At the DFT (r2SCAN) level, CsMg2Bi2 in I4/mmm shows a net moment of 0.00 μB/atom. At the Boltzmann equation in r2SCAN level, Mg2VN3 in Cmc21 (temperature: 300, grain: 20) shows a mean lattice thermal conductivity at 300 K by the Boltzmann equation in r2SCAN of 34.96 W/(m K), a lattice thermal conductivity in its worst direction at 300 K by the Boltzmann equation in r2SCAN of 31.54 W/(m K), a ratio of the best direction's lattice thermal conductivity to the worst's at 300 K by the Boltzmann equation in r2SCAN of 1.17, a mean width of the phonons, as a share of their frequency, at 300 K by the Boltzmann equation in r2SCAN of 0.8 %, a share of the lattice thermal conductivity that is tunnelling between modes at 300 K by the Boltzmann equation in r2SCAN of 1 % and a lattice thermal conductivity in r2SCAN at 300 K in grains of 20 nm of 10.3 W/(m K). According to r2SCAN+rVV10, ThCr2Si2-type SrPd2Sb2 in I4/mmm has a net moment of 0.00 μB/atom. At the DFT (r2SCAN) level, LiRhS2 in P-3m1 shows a density of 4.58 g/cm³ and an energy above competing phases of -13 meV/atom. At the DFT (r2SCAN) level, Na2PdGa in P63/mmc shows a net moment of 0.00 μB/atom. At the a fit to the RPA's screening (on r2SCAN's bands) level, PbBeF4 in I-42m shows an inverse range of the screening of 1.34 Å⁻¹. At the r2SCAN+rVV10 level, La2SnS5 in Pbam shows a calculated band gap of 0.18 eV. At the DFT-PBEsol level, ThPd3 in Pm-3m shows a phonon-limited resistivity at 300 K along the best direction of 22.64 μΩ cm, a ratio of the highest to the lowest resistivity by direction of 1.00, a phonon-limited resistivity at 77 K by Ziman's formula of 4.90 μΩ cm, a rise of the phonon-limited resistivity with temperature at 300 K of 0.34 % per K, a Drude lifetime of the electrons at 300 K of 63.6 fs and a plasma energy in PBEsol of 1.84 eV. According to PBEsol, for the best-conducting or the mean polarisation, Lu3ScPd4 in Im-3m (wavelength: 633, thickness: 10) has an energy of the lowest plasmon for the best-conducting or the mean polarisation of 11.43 eV. According to optB86b-vdW, PbBi2Po2Te2 in R-3m has an energy of formation of -0.25 eV/atom. At the r2SCAN+rVV10 level, SrNdBi6 in Fm-3m shows a volume of 30.9 Å³/atom. According to r2SCAN+rVV10, NaLaRhH6 in Pmmm has a density of 4.69 g/cm³, an energy above competing phases of 33 meV/atom, a cohesive energy of 3.31 eV/atom and a states at Fermi level of 0.07 per eV per atom.